First-principles data

HSE06 on r2SCAN geometries gives an extra Rh atom in amorphous SiO2 with one OH group to six Si (charge -1, Fermi level at mid-gap, mean over cells' lowest sites) (remark: not checked against measurements; the glass is a bond-switching model; the glass settled further in some cells) a solution energy referenced to the isolated Rh atom of 0.24 eV.